DFT results

With r2SCAN+rVV10, we obtain for the reaction O-[C6H11]* + HfCl4 → O-HfCl3* + [C6H11]Cl at a full inhibitor layer of 3-hexyne (bound by hexyne + H* → C6H11*; 3.1 per nm²), less one molecule per cell, on TiN(111) surface with a full O monolayer at bulk-continuation N sites, one in three O present as O-H (A = 1.62 nm² per cell) (remark: not checked against measurements; from a constrained structure, not a true saddle) an apparent barrier (transition state vs. separated reactants) of 3.16 eV and an activation barrier from the adsorbed state of 3.73 eV.